DFT results

AcFBrI, neutral I_Br center in a sheet, 36-atom supercell, referenced to the pure elements by r2SCAN+SOC (remark: doubtful: it includes the strain energy of another functional's geometry) => formation energy 0.62 eV
Na2LiRhH6 (P-3m1), neutral Li_i center, 60-atom supercell, referenced to the pure elements by r2SCAN+D3(BJ)-ATM => formation energy 0.36 eV